DFT results

NiIr3 (I4/mmm) | r2SCAN meta-GGA | nearest-neighbour Ir–Ir distance: 2.66 angstrom | nearest-neighbour bond length d(Ni–Ir): 2.66 angstrom
ordered Hf₀.₅Zr₀.₅Pd (Pmc2₁) | r2SCAN meta-GGA | free-carrier plasma frequency: 2.91 eV | root-mean-square Fermi velocity: 2.90 ×10⁵ m/s | resistivity–mean free path product (ρλ): 18.2 ×10⁻¹⁶ Ω m² | ωp,min: 2.81 eV | highest plasma frequency ωp in any direction: 3.08 eV | electrical resistivity times electron mean free path (ρ·λ) for transport along the best axis: 16.4 ×10⁻¹⁶ Ω m²
Ta-Fe-Rh compound TaFeRh₆ (P4/mmm) | r2SCAN meta-GGA (remark: metallic, and in good metals electrons carry most of the heat) | ratio of bulk modulus to shear modulus: 1.86 | speed of sound (longitudinal): 5.99 km s⁻¹ | transverse wave speed cT: 3.35 km s⁻¹ | mean sound velocity vm: 3.73 km s⁻¹ | characteristic Debye temperature Θ: 461 K | κL,min: 1.2 W/m·K
Ca-Mg-Au-Zn compound CaMgAu₄Zn₂ (R3̄m) | r2SCAN meta-GGA | spectral width of the indefinite-permittivity range: 0.00 eV | average imaginary part of the interband relative permittivity (800–2500 nm): 40
lanthanum iridium germanide (La₄Ir₂Ge) (I4̄2d) | r2SCAN meta-GGA | average QTAIM charge of La: 1.35 e | average QTAIM charge of Ir: -1.86 e | average QTAIM charge of Ge: -1.70 e
Hf3TaN (Pmn21) | r2SCAN meta-GGA | interband part of Im ε(ω) at a photon energy of 3 eV: 14 | interband part of Im ε(ω) at a photon energy of 5 eV: 7.3
SrY4Si3O13 (P63) | r2SCAN meta-GGA | mean Sr Bader volume: 15.2 Å³ | mean Y Bader volume: 12.6 Å³ | mean Si Bader volume: 2.7 Å³ | mean O Bader volume: 14.5 Å³
Cu₂BeGeSe₄ (I4̄2m) | r2SCAN meta-GGA | wavelength at the reflectance minimum: 420 nm | reflectance at the dip: 24 %
zircon-type YAsO₄ (I4₁/amd) | r²SCAN + spin-orbit coupling | spin-splitting energy ΔE (VB): 0.00 meV | coefficient α of the SOC-induced valence-band spin splitting: 0.00 eV Å | conduction-band spin splitting: 0.00 meV | coefficient α of the linear-in-k spin splitting in the conduction band: 0.00 eV Å
Ca(NH₃)(H₅BN)₂ (P2₁/c) | r²SCAN+rVV10 | formation energy relative to the convex hull: 22 meV atom⁻¹ | cohesive energy: 3.61 eV per atom | calculated density: 1.25 g cm⁻³
Nb₅Se₂S₂ (C2/m) | r2SCAN meta-GGA | real part of the dielectric constant at a wavelength of 633 nm: 0.98 | optical dielectric constant (imaginary part, 633 nm): 20
ytterbium aluminum germanide (YbAl₂Ge₂) (P3̄m1) | r2SCAN meta-GGA | volume-normalized absorption cross section of a small nanosphere in water (400–700 nm): 6.5 μm²/μm³ | volume-normalized absorption cross section of a small nanosphere in water (700–1350 nm): 4.9 μm²/μm³
AgPO₄ (C2/c) | r2SCAN meta-GGA | C46: 4.6 GPa
manganese telluride (Mn₂Te₃) (C2/m) | r²SCAN+rVV10 | free-carrier plasma frequency: 2.82 eV | root-mean-square Fermi velocity: 5.22 ×10⁵ m/s | resistivity–mean free path product (ρλ): 35.2 ×10⁻¹⁶ Ω m² | ωp,min: 2.46 eV | highest plasma frequency ωp in any direction: 3.17 eV | electrical resistivity times electron mean free path (ρ·λ) for transport along the best axis: 29.4 ×10⁻¹⁶ Ω m²
niobium beryllium boride (Nb₂BeB) (Amm2) | r2SCAN meta-GGA | Fermi-level density of states: 0.41 per eV per atom
potassium bismuth mercury fluoride (KBiHg₂F₈) (Pmmm) | r2SCAN meta-GGA | mean K Bader volume: 17.0 Å³ | mean Bi Bader volume: 16.6 Å³ | mean Hg Bader volume: 18.1 Å³ | mean F Bader volume: 13.9 Å³
La-Au-Sn compound La₆Au₅Sn (Cmmm), Sn-119 Moessbauer spectrometry | r2SCAN meta-GGA | isomeric shift of Sn referred to CaSnO₃ or SnO₂: 2.04 mm/s | quadrupole splitting (QS) at the Sn site: 0.33 mm/s | electric field gradient (EFG) Vzz at tin nuclei: -3.90 ×10²¹ V/m² | Sn quadrupolar asymmetry parameter ηQ: 0.37
C₃H₈ClNO₂ (P2₁2₁2₁) | r²SCAN+rVV10 | formation energy relative to the convex hull: 120 meV atom⁻¹ | cohesive energy: 4.16 eV per atom | calculated density: 1.35 g cm⁻³
CaCuSeF (P4/nmm) | r²SCAN + spin-orbit coupling | spin-splitting energy ΔE (VB): 0.00 meV | coefficient α of the SOC-induced valence-band spin splitting: 0.00 eV Å | conduction-band spin splitting: 0.00 meV | coefficient α of the linear-in-k spin splitting in the conduction band: 0.00 eV Å
Ba-In-Ga compound BaIn₄Ga₃ (P4/mmm) | r2SCAN meta-GGA | optical reflectivity R at 450 nm: 68 % | optical reflectivity R at 550 nm: 64 % | optical reflectivity R at 633 nm: 63 % | optical reflectivity R at 650 nm: 63 %
scandium carbide (Sc₄C₇) (P2₁/c) | r2SCAN meta-GGA | Sc 3d orbital occupancy per atom: 1.6 | mean energy of the filled scandium 3d states measured from the Fermi level: -3.04 eV | C 2p orbital occupancy per atom: 3.3 | mean energy of the filled carbon 2p states measured from the Fermi level: -4.24 eV
Hf-Ag-In compound HfAgIn (Cmcm) | r2SCAN meta-GGA | In 5p orbital occupancy per atom: 2.5 | mean energy of the filled indium 5p states measured from the Fermi level: -3.18 eV
calcium copper zinc phosphide (Ca₂Cu₃ZnP₄) (P4̄m2) | r2SCAN meta-GGA | C11: 143 GPa | C12: 70.8 GPa | C13: 60.4 GPa | C33: 176 GPa | C44: 51.6 GPa | C66: 22.5 GPa
MnCrO4 (Cmcm) | r²SCAN+U | me* (DOS): 0.60 m0 | CB effective density of states at room temperature: 1.2e+19 cm⁻³ | CB1–CB2 separation within the CBM spin channel: 0.36 eV | ΔE from CBM to opposite-spin CBM: 0.57 eV | mh*: 2.2 m0 | effective hole mass for density of states calculations: 1.4 m0